{"compound": "V4Fe2N", "space_group": "Fd-3m", "method": "DFT-r2SCAN", "minimum vanadium–nitrogen bond distance d_min [angstrom]": 2.02, "minimum vanadium–iron bond distance d_min [angstrom]": 2.35}
{"compound": "Sc3ZnC", "space_group": "Imma", "method": "DFT-r2SCAN", "minimum scandium–carbon bond distance d_min [angstrom]": 2.26, "minimum scandium–zinc bond distance d_min [angstrom]": 2.79}
{"compound": "YSc3Al8", "space_group": "P3m1", "method": "DFT-r2SCAN", "nearest-neighbour spacing d(Al–Al) [angstrom]": 2.63, "minimum scandium–aluminum bond distance d_min [angstrom]": 3.13, "minimum yttrium–aluminum bond distance d_min [angstrom]": 3.16}
{"compound": "Pu7GeBr12", "space_group": "R-3", "method": "r²SCAN+U", "minimum plutonium–germanium bond distance d_min [angstrom]": 2.95, "minimum plutonium–bromine bond distance d_min [angstrom]": 3.01}
{"compound": "Rb6GeF12", "space_group": "R-3", "method": "DFT-r2SCAN", "minimum germanium–fluorine bond distance d_min [angstrom]": 1.81, "nearest-neighbour spacing d(F–F) [angstrom]": 2.35, "minimum rubidium–fluorine bond distance d_min [angstrom]": 2.71}
{"compound": "Ce2Hf2O5Se2", "space_group": "I4/mmm", "method": "DFT-r2SCAN", "minimum hafnium–oxygen bond distance d_min [angstrom]": 1.93, "minimum cerium–oxygen bond distance d_min [angstrom]": 2.58, "minimum cerium–selenium bond distance d_min [angstrom]": 3.02}
{"compound": "LaMg5In7", "space_group": "Imm2", "method": "DFT-r2SCAN", "minimum magnesium–indium bond distance d_min [angstrom]": 2.96, "nearest-neighbour spacing d(In–In) [angstrom]": 2.98, "minimum lanthanum–indium bond distance d_min [angstrom]": 3.43}
{"compound": "Li6Mn5O10", "space_group": "Cm", "method": "r²SCAN+U", "minimum lithium–oxygen bond distance d_min [angstrom]": 1.85, "minimum manganese–oxygen bond distance d_min [angstrom]": 1.89}
{"compound": "Fe2AlSi", "space_group": "Pm-3m", "method": "DFT-r2SCAN", "minimum iron–silicon bond distance d_min [angstrom]": 2.33, "minimum iron–aluminum bond distance d_min [angstrom]": 2.43}
{"compound": "BiMoO4F", "space_group": "P2_1/c", "method": "DFT-r2SCAN", "minimum molybdenum–oxygen bond distance d_min [angstrom]": 1.74, "minimum bismuth–fluorine bond distance d_min [angstrom]": 2.21}
{"compound": "Sc3Hf4TiN8", "space_group": "R-3m", "method": "DFT-r2SCAN", "minimum hafnium–nitrogen bond distance d_min [angstrom]": 2.23, "minimum titanium–nitrogen bond distance d_min [angstrom]": 2.23, "minimum scandium–nitrogen bond distance d_min [angstrom]": 2.25}
{"compound": "HgC4N2H4Br2", "space_group": "Imma", "method": "r²SCAN+rVV10", "minimum carbon–hydrogen bond distance d_min [angstrom]": 1.08, "nearest-neighbour spacing d(N–N) [angstrom]": 1.32, "minimum mercury–nitrogen bond distance d_min [angstrom]": 2.44, "minimum mercury–bromine bond distance d_min [angstrom]": 2.81}
{"compound": "Au5Sn2Sb2", "space_group": "C2/m", "method": "r²SCAN+rVV10", "minimum gold–tin bond distance d_min [angstrom]": 2.76, "minimum gold–antimony bond distance d_min [angstrom]": 2.77, "nearest-neighbour spacing d(Au–Au) [angstrom]": 2.86}
{"compound": "SrPdAu4", "space_group": "F-43m", "method": "DFT-r2SCAN", "nearest-neighbour spacing d(Au–Au) [angstrom]": 2.76, "minimum palladium–gold bond distance d_min [angstrom]": 3.25, "minimum strontium–gold bond distance d_min [angstrom]": 3.25}
{"compound": "BaLaAg2Sb2", "space_group": "P-3m1", "method": "r²SCAN+rVV10", "minimum silver–antimony bond distance d_min [angstrom]": 2.76, "minimum lanthanum–silver bond distance d_min [angstrom]": 3.31, "minimum barium–antimony bond distance d_min [angstrom]": 3.59}
{"compound": "CsNaPtP2", "space_group": "Cmcm", "method": "r²SCAN+rVV10", "nearest-neighbour spacing d(P–P) [angstrom]": 2.18, "minimum platinum–phosphorus bond distance d_min [angstrom]": 2.40, "minimum sodium–platinum bond distance d_min [angstrom]": 3.00, "minimum cesium–phosphorus bond distance d_min [angstrom]": 3.53}
{"compound": "RaSr5Te6", "space_group": "C2/m", "method": "r²SCAN+rVV10", "minimum strontium–tellurium bond distance d_min [angstrom]": 3.28, "minimum radium–tellurium bond distance d_min [angstrom]": 3.49}
{"compound": "Na5GaO4", "space_group": "Pbca", "method": "DFT-r2SCAN", "minimum gallium–oxygen bond distance d_min [angstrom]": 1.85, "minimum sodium–oxygen bond distance d_min [angstrom]": 2.22}
{"compound": "Na2SrPuF8", "space_group": "I-4m2", "method": "r²SCAN+U", "minimum plutonium–fluorine bond distance d_min [angstrom]": 2.27, "minimum sodium–fluorine bond distance d_min [angstrom]": 2.44, "minimum strontium–fluorine bond distance d_min [angstrom]": 2.46}
{"compound": "Pu2P3N7", "space_group": "P2_12_12", "method": "DFT-r2SCAN", "minimum phosphorus–nitrogen bond distance d_min [angstrom]": 1.58, "minimum plutonium–nitrogen bond distance d_min [angstrom]": 2.38}
{"compound": "NbV3Mn4", "space_group": "Pmmm", "method": "DFT-r2SCAN", "minimum vanadium–manganese bond distance d_min [angstrom]": 2.56, "minimum niobium–manganese bond distance d_min [angstrom]": 2.61}
{"compound": "SrPt5Ga3", "space_group": "Cmcm", "method": "DFT-r2SCAN", "minimum platinum–gallium bond distance d_min [angstrom]": 2.39, "minimum strontium–gallium bond distance d_min [angstrom]": 3.38}
{"compound": "Ag6InSb", "space_group": "P4/mmm", "method": "DFT-r2SCAN", "nearest-neighbour spacing d(Ag–Ag) [angstrom]": 2.96, "minimum silver–indium bond distance d_min [angstrom]": 2.96, "minimum silver–antimony bond distance d_min [angstrom]": 2.97}
{"compound": "AsHS2", "space_group": "Pna2_1", "method": "r²SCAN+rVV10", "minimum hydrogen–sulfur bond distance d_min [angstrom]": 1.35, "minimum arsenic–sulfur bond distance d_min [angstrom]": 2.27}
{"compound": "CoAl2", "space_group": "I4/mmm", "method": "DFT-r2SCAN", "minimum cobalt–aluminum bond distance d_min [angstrom]": 2.50}
{"compound": "Ti4AsPN2", "space_group": "P-6m2", "method": "DFT-r2SCAN", "minimum titanium–nitrogen bond distance d_min [angstrom]": 2.13, "minimum titanium–phosphorus bond distance d_min [angstrom]": 2.49, "minimum titanium–arsenic bond distance d_min [angstrom]": 2.59}
{"compound": "Sc3NiZn2", "space_group": "P4/mmm", "method": "DFT-r2SCAN", "minimum scandium–nickel bond distance d_min [angstrom]": 2.75, "minimum scandium–zinc bond distance d_min [angstrom]": 2.86}
{"compound": "ordered Hf1.5Ti0.5Rh", "space_group": "P4/mmm", "method": "DFT-r2SCAN", "minimum hafnium–rhodium bond distance d_min [angstrom]": 2.80, "minimum hafnium–titanium bond distance d_min [angstrom]": 2.93}
{"compound": "Ba2MgAl2As4", "space_group": "C2/m", "method": "r²SCAN+rVV10", "minimum aluminum–arsenic bond distance d_min [angstrom]": 2.39, "minimum magnesium–arsenic bond distance d_min [angstrom]": 2.77, "minimum barium–arsenic bond distance d_min [angstrom]": 3.34}
{"compound": "Sc6ZnSn2", "space_group": "P-62m", "method": "DFT-r2SCAN", "minimum scandium–zinc bond distance d_min [angstrom]": 2.75, "minimum scandium–tin bond distance d_min [angstrom]": 2.98}
{"compound": "Nb4V2Mo3", "space_group": "P-3m1", "method": "DFT-r2SCAN", "minimum vanadium–molybdenum bond distance d_min [angstrom]": 2.66, "minimum niobium–molybdenum bond distance d_min [angstrom]": 2.73}
{"compound": "SrAgZn2Al", "space_group": "Imm2", "method": "DFT-r2SCAN", "nearest-neighbour spacing d(Zn–Zn) [angstrom]": 2.56, "minimum zinc–aluminum bond distance d_min [angstrom]": 2.59, "minimum silver–aluminum bond distance d_min [angstrom]": 2.64, "minimum strontium–zinc bond distance d_min [angstrom]": 3.36}